First-principles data

NaCuAl2Te4 in I-4; r2SCAN+rVV10; bulk modulus 43 GPa
Ag4Ru4O13 in P2/c, compare: elements; RPBE; volume in RPBE 12.94 Å³ per atom; formation energy in RPBE -0.474 eV per atom; largest moment on an atom in RPBE 0.58 μB
Hf3C2P2 in P-3m1; r2SCAN; volume 15.0 Å³/atom
Ti3Ta2Re4Pd in P4/mmm, (103) facet; r2SCAN; surface energy 3.03 J/m2
NiCr2O7 in P21; r2SCAN+U; magnetic moment 0.00 μB/atom
Sr16Bi7PdPtSc7O48 in P-1, (001) facet; r2SCAN; surface energy 1.17 J/m2
Ba6SrCuSn8O24 in Amm2, element: Cu; harmonic phonons (r2SCAN, with PBEsol+U's Born charges); root-mean-square displacement of Cu along one axis at 0 K by r2SCAN 0.0401 Å; root-mean-square displacement of Cu along one axis at 298 K by r2SCAN 0.074 Å
V3F14 in I4/m, (001) surface; HSE06, as a correction to r2SCAN+rVV10 (remark: about 0.7 eV less on a face of like energy); ionisation energy by HSE06 10.95 eV; electron affinity by HSE06 at the most stable face 7.37 eV
CsCu6O8 in P4/m; r2SCAN; density 5.29 g/cm³; energy above competing phases 45 meV/atom; cohesive energy 3.90 eV/atom; states at Fermi level 0.26 per eV per atom
Sc4Hf3S12 in C2/m; r2SCAN+D4; density 4.39 g/cm³; energy above competing phases 29 meV/atom
Ni4CuGa3 in Cmmm; r2SCAN; density 9.04 g/cm³; energy above competing phases 7 meV/atom; cohesive energy 4.20 eV/atom; states at Fermi level 0.51 per eV per atom
YAg8Mn7F48 in P1; r2SCAN+U (remark: the magnetic order is undecided); magnetic moment 0.19 μB/atom